Compound	Space group	Functional	Result
BaIrF6	R-3m	r2SCAN	principal EFG component Vzz at the Ir site -41.6 ×10²¹ V/m²; Ir-site field-gradient asymmetry parameter 0.12
Sc3Pt4Sn4 intermetallic	Immm, #71	r2SCAN	principal EFG component Vzz at the Pt site -10.4 ×10²¹ V/m²; Pt-site field-gradient asymmetry parameter 0.15
Y4Zn2S (yttrium zinc sulfide)	C2/m, #12	r2SCAN	principal EFG component Vzz at the Zn site -4.33 ×10²¹ V/m²; Zn-site field-gradient asymmetry parameter 0.86; Zn NQCC (absolute value) 12.8 MHz; highest ν_NQR(Zn) 3.45 MHz; principal EFG component Vzz at the S site -0.88 ×10²¹ V/m²; S-site field-gradient asymmetry parameter 0.74
Ba8Au3Zn intermetallic	R-3m, #166	r2SCAN+rVV10	principal EFG component Vzz at the Au site -4.22 ×10²¹ V/m²; Au-site field-gradient asymmetry parameter 0.39; Au NQCC (absolute value) 55.8 MHz; highest ν_NQR(Au) 28.6 MHz; principal EFG component Vzz at the Zn site 0.09 ×10²¹ V/m²